Simulation summary

| Compound | Symmetry | System | Theory | Remark | Result |
|---|---|---|---|---|---|
| Si-Si bond rupture of SiHF-Si under attack by F⁻ (with NH4⁺) in aqueous solution, on an edge of a ten-atom cage of silicon with H caps, as on a (100) face (cluster model) | - | extra explicit H2O: 3, etchant: 1 mol/L, preassociated, mechanism: associative | LC-ωPBE-D3(BJ)/SMD//B3LYP-D4 | this method missed its lab check | free energy of the pre-reaction complex with respect to the isolated reactants at 25 °C 10.6 kJ mol⁻¹; Gibbs free energy of the first intermediate (adduct) relative to the separated reactants at 25 °C 7.6 kJ mol⁻¹; Gibbs free energy of the second intermediate (bond cleaved, new group on the central atom) relative to the separated reactants at 25 °C 76.6 kJ mol⁻¹; relative Gibbs energy of IM3 at 25 °C (bond broken, new group bound to the center, separated reactants = 0) 76.3 kJ mol⁻¹; fourth transition-state free energy with respect to infinitely separated reactants (hydrogen transfer, 25 °C) 74.7 kJ mol⁻¹; Gibbs free energy change from the separated reactants to the product complex at 25 °C -65.1 kJ mol⁻¹ |
| hydroxylated m-HfO2(-111) surface (OH coverage: 2.3 nm⁻² terminal, 2.3 nm⁻² bridging) | - | band of the Mo-Cl stretch of Cl bonded to Mo (mixed with the Hf-O stretch of O bonded to Hf and Mo; Hf-O stretch of OH bonded to two Hf; 2 modes per cell) at the reacting site after the step O-H* + MoO2Cl2 → O-MoO2Cl* + HCl, lateral cell size 1.3 nm² | PBEsol | the product may have lower forms | average interatomic distance in the bonds that stretch 2.262 Å |
| gas-phase ligand-exchange reaction PtF6 + TiCl4 → PtClF5 + TiCl3F | - | - | ωB97X-D3(BJ) | - | S(products) − S(reactants) at 298 K and 1 bar 29.4 J/(mol K); ΔZPVE from reactants to products -1.5 kJ mol⁻¹ |
| Si | - | aluminum–platinum complex (Al_Si–Pt_Si), net magnetization 0 μB (q = +1), 1 μB (q = 0) | HSE06 | such barriers missed their lab check, and real ones can be far lower | Marcus electron-capture barrier, q = +1 0.77 eV; classical h⁺ capture barrier (CCD curve crossing, q_initial = 0) 0.12 eV; Marcus-theory energy barrier to hole capture, initial charge 0 0.07 eV |
| fluorinated cubic bixbyite In2O3(111) with 3.4 bridging F/nm² | - | recoil ejection of O from the surface, 1.78 nm² slab at 0 K, O launched along the outward normal from 0.63 Å below the top atom, 3 bonds to substrate In | PBEsol on r²SCAN geometries | not checked against measurements | single-point removal energy of neutral O with no geometry optimization 6.35 eV |
| I-precovered Mo(110) (5.3 I per nm²) with adsorbed MoI4 | - | simulation cell of 1.12 nm² in the surface plane | optB88-vdW//rev-vdW-DF2 | the same calculation in rev-vdW-DF2 missed its lab check on clean surfaces; an adsorbed state may be short-lived | binding energy to the surface (negative if bound) -0.74 eV |
| MoC | P-6m2 | vacancy-mediated germanium diffusion, on the C sublattice, in a pair with one C vacancy | r2SCAN | not checked against measurements; activation energies built on it missed their lab check | migration barrier within the (001) plane 2.87 eV; upper bound on the migration barrier for three-dimensional diffusion 5.00 eV; maximum saddle-point energy of the dopant-moving jumps, with the lowest dopant–vacancy pair as zero 2.49 eV |
| single Pd adatom on α-cristobalite SiO2(101) with 4.9 F per nm² | - | not reacted with the substrate | PBEsol | the same calculation in r2SCAN+rVV10 missed its lab check; an atom lies within the surface | Eb = E_slab + E_atom − E_slab+atom 0.93 eV |